When KMgH3 [Pm-3m] is calculated with r²SCAN, the binding energy of a hydrogen-like donor is 87.07 meV, the orbital radius of a hydrogen-like donor is 9.8 Å and the static permittivity that screens a point charge is 8.4.
When double perovskite Ba₂ScSbO₆ is calculated with r²SCAN, the binding energy of a hydrogen-like donor is 28.25 meV, the orbital radius of a hydrogen-like donor is 12.4 Å and the static permittivity that screens a point charge is 20.2.
When Zn₂CO₄ [Pnma] is calculated with r²SCAN, the binding energy of a hydrogen-like donor is 50.01 meV, the orbital radius of a hydrogen-like donor is 11.7 Å and the static permittivity that screens a point charge is 12.4.
When NH₄Ge₃O₄(BO₄) [P1̄] is calculated with r²SCAN, the binding energy of a hydrogen-like donor is 225.02 meV, the orbital radius of a hydrogen-like donor is 5.2 Å and the static permittivity that screens a point charge is 6.5.
We ran r²SCAN on NaLuO2 [P63mc] and found that its binding energy of a hydrogen-like donor is 43.51 meV, its orbital radius of a hydrogen-like donor is 12.4 Å and its static permittivity that screens a point charge is 13.3.
We ran r²SCAN on BaLaMnH6 [F-43m] and found that its binding energy of a hydrogen-like donor is 21.55 meV, its orbital radius of a hydrogen-like donor is 14.0 Å and its static permittivity that screens a point charge is 23.5.
When Na2BeO2 [P21/c] is calculated with r²SCAN, the binding energy of a hydrogen-like donor is 188.12 meV, the orbital radius of a hydrogen-like donor is 5.4 Å and the static permittivity that screens a point charge is 7.8.
When KYO₂ [R3̄m] is calculated with r²SCAN, the binding energy of a hydrogen-like donor is 103.27 meV, the orbital radius of a hydrogen-like donor is 5.7 Å and the static permittivity that screens a point charge is 12.8.
When PbHfO₃ (lead hafnate) [Pbam] is calculated with r²SCAN, the binding energy of a hydrogen-like donor is 0.900 meV, the orbital radius of a hydrogen-like donor is 92.2 Å and the static permittivity that screens a point charge is 89.6.
When Ba2In2O5 [Ima2] is calculated with r²SCAN, the binding energy of a hydrogen-like donor is 24.13 meV, the orbital radius of a hydrogen-like donor is 20.8 Å and the static permittivity that screens a point charge is 14.2.
We ran r²SCAN on RaBaMgH₆ [P3m1] and found that its binding energy of a hydrogen-like donor is 35.40 meV, its orbital radius of a hydrogen-like donor is 14.7 Å and its static permittivity that screens a point charge is 13.8.
We ran r²SCAN on ZrGeO4 [I41/a] and found that its binding energy of a hydrogen-like donor is 118.97 meV, its orbital radius of a hydrogen-like donor is 3.6 Å and its static permittivity that screens a point charge is 17.1.